HSE predicts that TaCoSi (#62) (at the r2SCAN equilibrium geometry, lattice constants ordered b < a < c) has a G/A (ballistic) across (111) of 0.155 ×10¹⁵ S/m².
optB88-vdW//rev-vdW-DF2 gives the reaction iPr-amd* + H2O* → HiPr-amd* + OH* on Co(0001) (HiPr-amd: N,N'-diisopropylacetamidine, iPr-amd: N,N'-diisopropylacetamidinate) (remark: not checked against measurements) a reaction energy for separately adsorbed reactants and products of -0.28 eV.